DFT results

[HSE06 ΔSCF on r2SCAN geometries] amorphous In2O3, O atom (neighbours In at 2.07 Å (which has 5 O), In at 2.15 Å (5 O), In at 2.21 Å (6 O), In at 2.30 Å (6 O)), defect-free quenched configuration #5 (remark: not checked against measurements; a learned potential made the glass): core-level O 1s binding-energy shift (relative to its element's mean in the defect-free film) = 0.26 eV
[PBEsol ΔSCF on r2SCAN+rVV10 geometries] clean Cu2O(111), O atom (in CH3O3S; bonded to S; one of 2 alike) of reacted MeSO3H (split into CH3O3S (on Cu) and H (on O)), adsorbed at a surface density of 0.81 × 10¹⁴ per cm² (remark: not checked against measurements; another termination may be more stable; the surface is metastable, as it has a lower form; includes a rearrangement of the slab; other products may be lower): core-level O 1s binding-energy shift (relative to O bonded to S in gaseous MeSO3H) = -1.82 eV
[PBEsol ΔSCF on HSE06 geometries] ZrO2/SiO2 on Si(001), O atom (bonded to 1 H at 0.99 Å and 2 Si at 1.79 to 1.80 Å; bonded to the added H; at the Si/SiO2 interface at the channel's upper face) at interstitial H (charge +1; 1.0 Å into the amorphous SiO2 from the Si/SiO2 interface at the channel's upper face) in a stack (remark: atoms' shifts narrowly missed their lab check; one small model of the interface): core-level O 1s binding-energy shift (relative to the mean line inside the amorphous SiO2 on the channel's upper face without the defect) = 1.59 eV, initial-state part of the O 1s shift (relative to the mean line inside the amorphous SiO2 on the channel's upper face without the defect) = 2.37 eV, final-state (screening) part of the O 1s shift (relative to the mean line inside the amorphous SiO2 on the channel's upper face without the defect) = -0.78 eV
[HSE06 ΔSCF on r2SCAN+rVV10 geometries] α-cristobalite SiO2(101) with 4.9 single silanols per nm², O atom (in Cl2HO3Si; bonded to 2 O) of the adsorbed product of the step O-SiHCl2* + O3 → O-SiCl2(OOOH)* (earlier: SiHCl3 binds at O-H and loses Cl as HCl), coverage 0.61 per nm² (remark: not checked against measurements; the product may have lower forms; less sure, as electrons probably drifted into a level that the hole pulls down): core-level O 1s binding-energy shift (relative to O bonded to 2 O in gaseous O3) = -6.24 eV
[HSE06 ΔSCF] Al2O3/4H-SiC(0001), O atom (bonded to 3 Al at 1.78 to 1.89 Å; 3.2 Å from the defect's centre; 2.8 Å into the amorphous Al2O3 from the interface at the Si face (0001) of 4H-SiC) at an O vacancy (charge 0; 2.9 Å into the amorphous Al2O3 from the interface at the Si face (0001) of 4H-SiC) in a stack (remark: atoms' shifts narrowly missed their lab check; one small model of the interface): core-level O 1s binding-energy shift (relative to the same atom without the defect) = 0.24 eV
[HSE06 ΔSCF on r2SCAN geometries] a-In-Zn-O (cation ratio In:Zn = 1:5), O atom (neighbours Zn at 1.90 Å (which has 4 O), Zn at 1.93 Å (4 O), Zn at 1.97 Å (3 O), In at 2.22 Å (6 O); 3.11 Å from the defect) at interstitial H (charge -1; as H on metal; nearest metals Zn at 1.6 Å, In at 1.9 Å, Zn at 2.2 Å, Zn at 3.1 Å and In at 3.2 Å) (remark: not checked against measurements; a learned potential made the glass; usually not the lowest form at this charge; includes a lasting rearrangement of the glass; without the cell's charged background, about 0.2 eV higher per unit of positive charge): core-level O 1s binding-energy shift (relative to its element's mean in the defect-free film) = 0.22 eV
[HSE06 ΔSCF] Al2O3 on Ga-terminated GaAs(001), O atom (bonded to 1 Al at 1.81 Å and 2 Ga at 1.91 Å; 1.9 Å from the defect's centre; 0.3 Å into the amorphous Al2O3 from the interface) at a Ga dangling bond (backed by two As and one O) (charge 0; spin moment 1 μB; 0.5 Å into the GaAs from the interface) in a stack (remark: atoms' shifts narrowly missed their lab check; one small model of the interface; the mean of any spin-split line): core-level O 1s binding-energy shift (relative to the same atom without the defect) = -0.19 eV
[HSE06 ΔSCF on r2SCAN geometries] a-InGaZnO (In:Ga:Zn = 2:3:1), O atom (neighbours Ga at 1.90 Å (which has 4 O), Zn at 2.03 Å (4 O), In at 2.08 Å (4 O), In at 2.41 Å (5 O); 2.58 Å from the defect) at an O vacancy (charge +2; the missing O was bonded to 4 In; nearest metals In at 2.0 Å, In at 2.3 Å, In at 2.3 Å, In at 2.4 Å and Ga at 3.8 Å) (remark: not checked against measurements; a learned potential made the glass; includes a lasting rearrangement of the glass; without the cell's charged background, about 0.2 eV higher per unit of positive charge): core-level O 1s binding-energy shift (relative to its element's mean in the defect-free film) = 0.84 eV
[PBEsol ΔSCF on r2SCAN+rVV10 geometries] hydroxyl-covered hexagonal La2O3(0001) bearing 10.0 OH groups per square nanometer, surface O atom (bonded to H and 2 La, and to Zr of the adsorbate; 0.2 Å above the adsorbate-free surface's top heavy atom) beside the adsorbed product of the step O-Zr(NEtMe)3* + H2O → O-Zr(NEtMe)2(OH)* + HNEtMe (earlier: Zr(NEtMe)4 binds at O-H and loses NEtMe as HNEtMe), adsorbed at a surface density of 0.83 × 10¹⁴ per cm² (remark: its lab check passed, but had no case like this; one of several forms of this termination; the surface is metastable, as it has a lower form; the substrate's O line converged slowly; the product may have lower forms; a little less sure, as it converged slowly): core-level O 1s binding-energy shift (relative to the substrate's own line) = 2.57 eV
[PBEsol ΔSCF on r2SCAN+rVV10 geometries] (-111)-oriented monoclinic HfO2 after surface hydroxylation (2.3 × 10¹⁴ terminal and 2.3 × 10¹⁴ bridging OH groups/cm²), O atom (bonded to H and Si, and to Hf of the surface; donating an H bond to O) of intact adsorbed SiMe3(OH), adsorbed at a surface density of 0.76 × 10¹⁴ per cm² (remark: not checked against measurements): core-level O 1s binding-energy shift (relative to O bonded to H and Si in gaseous SiMe3(OH)) = -1.03 eV
[HSE06 ΔSCF on r2SCAN geometries] a-InGaZnO (In:Ga:Zn = 2:1:3), O atom (of a hydroxyl; neighbours Zn at 2.03 Å (which has 3 O), Zn at 2.10 Å (3 O), Zn at 2.10 Å (4 O); H at 1.010 Å; 1.01 Å from the defect) at interstitial H (charge -1; as a hydroxyl; nearest metals Zn at 2.5 Å, Ga at 2.7 Å, Zn at 2.7 Å, In at 2.9 Å and In at 2.9 Å) (remark: a learned potential made the glass; it may ionize in a larger cell; metals trap two of the electrons, and in HSE06 such forms are almost never as stable as charge +1; includes a lasting rearrangement of the glass; without the cell's charged background, about 0.2 eV higher per unit of positive charge): core-level O 1s binding-energy shift (relative to its element's mean in the defect-free film) = 0.58 eV
[HSE06 ΔSCF] SiO2 on Si0.75Ge0.25(001) pseudomorphic to Si, O atom (bonded to 2 Si at 1.61 to 1.67 Å with an angle of 131°; 3.1 Å from the defect's centre; 1.5 Å into the amorphous SiO2 from the interface) at a Si dangling bond (backed by two Si and one Ge, a centre of the Pb family) (charge -1; 0.7 Å into the Si0.75Ge0.25 from the interface) in a stack (remark: atoms' shifts narrowly missed their lab check; one small model of the interface; the alloy is an ordered stand-in): core-level O 1s binding-energy shift (relative to the same atom without the defect) = -0.69 eV
[HSE06 ΔSCF on r2SCAN geometries] a-InGaZnO (In:Ga:Zn = 3:1:1), O atom (neighbours Ga at 1.92 Å (which has 5 O), In at 2.10 Å (5 O), In at 2.15 Å (6 O); 2.5 Å from the defect) at an O vacancy holding one H (charge -1; as H on metal; the missing O was bonded to 2 In and 1 Ga; nearest metals In at 2.0 Å, Ga at 2.2 Å, In at 2.3 Å, In at 3.4 Å and Ga at 3.6 Å) (remark: not checked against measurements; a learned potential made the glass; metals trap two of the electrons, and in HSE06 such forms are almost never as stable as charge +1; without the cell's charged background, about 0.2 eV higher per unit of positive charge): core-level O 1s binding-energy shift (relative to its element's mean in the defect-free film) = 0.43 eV
[PBEsol ΔSCF on HSE06 geometries] amorphous Al2O3 on amorphous SiO2, O atom (bonded to 2 Si at 1.60 to 1.62 Å with an angle of 125°; 4.2 Å from the defect's centre; 2.8 Å into the amorphous SiO2 from the interface) at an O vacancy (charge 0; 2.9 Å into the amorphous SiO2 from the interface) in a stack (remark: atoms' shifts narrowly missed their lab check; one small model of the interface; includes this model's interface dipole): core-level O 1s binding-energy shift (relative to the mean line inside the amorphous Al2O3 without the defect) = 0.56 eV, initial-state part of the O 1s shift (relative to the mean line inside the amorphous Al2O3 without the defect) = 0.01 eV, final-state (screening) part of the O 1s shift (relative to the mean line inside the amorphous Al2O3 without the defect) = 0.55 eV
[r2SCAN ΔSCF] HfZrO4 in Pc, Mg on Hf's site next to Y on Hf's site, polar orthorhombic phase, Hf and Zr in alternate (001) planes, charge -1, atom: O with 1 O at 1.51 Å, 1 Mg at 1.99 Å, 1 Zr at 2.22 Å and 1 Y at 3.05 Å, 2.0 Å from the defect (remark: such values missed their lab check): core-level O 1s binding-energy shift (relative to the same site in the perfect crystal) = 2.15 eV, core-level O 1s binding-energy shift (relative to the mean over O's sites in the perfect crystal) = 1.93 eV, initial-state part of the O 1s shift (relative to the same site in the perfect crystal) = 1.99 eV, final-state (screening) part of the O 1s shift (relative to the same site in the perfect crystal) = 0.16 eV
[HSE06 ΔSCF on r2SCAN geometries] a-Ga-Zn-O (cation ratio Ga:Zn = 1:2), O atom (neighbours Zn at 1.89 Å (which has 4 O), Zn at 1.92 Å (4 O), Zn at 1.94 Å (3 O), Zn at 2.14 Å (4 O); 3.03 Å from the defect) at interstitial H (charge -1; as H on metal; nearest metals Zn at 1.6 Å, Zn at 2.0 Å, Zn at 2.7 Å, Zn at 2.9 Å and Zn at 3.0 Å) (remark: not checked against measurements; a learned potential made the glass; usually not the lowest form at this charge; includes a lasting rearrangement of the glass; without the cell's charged background, about 0.2 eV higher per unit of positive charge): core-level O 1s binding-energy shift (relative to its element's mean in the defect-free film) = -0.14 eV
[HSE06 ΔSCF on r2SCAN+rVV10 geometries] bare m-ZrO2(-111) surface, O atom (bonded to O, and to O of the surface) of intact adsorbed O3, adsorbed at a surface density of 0.75 × 10¹⁴ per cm² (remark: not checked against measurements; less sure, as electrons probably drifted into a level that the hole pulls down): core-level O 1s binding-energy shift (relative to O bonded to O in gaseous O3) = -1.59 eV
[LAK ΔSCF on r2SCAN geometries] amorphous In-Zn oxide (In:Zn = 1:2), O atom (of a hydroxyl; neighbours Zn at 1.99 Å (which has 4 O), Zn at 2.00 Å (4 O), Zn at 2.15 Å (4 O); H at 0.987 Å; 0.99 Å from the defect) at interstitial H (charge +1; as a hydroxyl; nearest metals Zn at 2.3 Å, Zn at 2.5 Å, Zn at 2.5 Å, In at 2.6 Å and Zn at 2.7 Å) (remark: a learned potential made the glass; without the cell's charged background, about 0.2 eV higher per unit of positive charge): core-level O 1s binding-energy shift (relative to its element's mean in the defect-free film) = 1.25 eV
[LAK ΔSCF on r2SCAN geometries] a-In-Ga-O (cation ratio In:Ga = 1:1), O atom (neighbours Ga at 1.84 Å (which has 4 O), Ga at 2.08 Å (5 O), Ga at 2.18 Å (5 O), In at 2.23 Å (6 O)), defect-free quenched configuration #8 (remark: not checked against measurements; a learned potential made the glass): core-level O 1s binding-energy shift (relative to its element's mean in the defect-free film) = -0.21 eV
[r2SCAN ΔSCF on HSE06 geometries] Si(001)–SiO2 interface model 3, O atom (bonded to 2 Si at 1.60 to 1.63 Å with an angle of 154°; 4.2 Å from the defect's centre; 0.3 Å into the amorphous SiO2 from the interface) at a Si vacancy with added 3 H (charge -1; 3.3 Å into the Si from the interface) in a stack (remark: atoms' shifts narrowly missed their lab check; one small model of the interface): core-level O 1s binding-energy shift (relative to the same atom without the defect) = -0.27 eV
[LAK ΔSCF on r2SCAN geometries] amorphous Ga2O3, O atom (of those within 4 Å) whose 1s level changes most at an O vacancy (charge 0) (remark: not checked against measurements; a learned potential made the glass; some sites include a lasting rearrangement of the glass): core-level O 1s binding-energy shift (relative to its element's mean in the defect-free film, mean over 33 sites) = 0.04 eV, core-level O 1s binding-energy shift (relative to its element's mean in the defect-free film, lowest of 33 sites) = -0.89 eV, core-level O 1s binding-energy shift (relative to its element's mean in the defect-free film, highest of 33 sites) = 0.75 eV, scatter (1σ) of the core-level O 1s binding-energy shift (over 33 sites) = 0.51 eV, core-level O 1s binding-energy shift (relative to its element's mean in the defect-free film, mean over the 28 sites where it's bonded to 3 Ga) = 0.07 eV
[PBEsol ΔSCF on r2SCAN+rVV10 geometries] pristine copper (111) substrate, O atom (bonded to C and Si; one of 3 alike) of intact adsorbed (3-aminopropyl)triethoxysilane, adsorbed at a surface density of 0.67 × 10¹⁴ per cm² (remark: not checked against measurements; the hole is probably overscreened in this small cell): core-level O 1s binding-energy shift (relative to O bonded to C and Si in gaseous APTES, after adding the adsorbate-free surface's work function) = -0.26 eV
[r2SCAN ΔSCF] a-In-Ga-O (cation ratio In:Ga = 2:1), O atom (neighbours Ga at 1.82 Å (which has 5 O), In at 2.09 Å (5 O), In at 2.31 Å (6 O); 2.55 Å from the defect) at interstitial H (charge -1; as H on metal; nearest metals Ga at 1.7 Å, In at 1.9 Å, Ga at 3.0 Å, In at 3.2 Å and In at 3.4 Å) (remark: not checked against measurements; a learned potential made the glass; the structure isn't a minimum in HSE06; usually not the lowest form at this charge; without the cell's charged background, about 0.2 eV higher per unit of positive charge): core-level O 1s binding-energy shift (relative to its element's mean in the defect-free film) = -0.71 eV
[PBEsol ΔSCF on r2SCAN+rVV10 geometries] clean InP(110), O atom (in O3Ru; bonded to Ru, and to In of the surface) of reacted RuO4 (split into O3Ru (on In and P) and O (on In and P)), adsorbed at a surface density of 0.68 × 10¹⁴ per cm² (remark: not checked against measurements; other products may be lower; less sure, as electrons probably drifted into a level that the hole pulls down): core-level O 1s binding-energy shift (relative to O bonded to Ru in gaseous RuO4) = -4.12 eV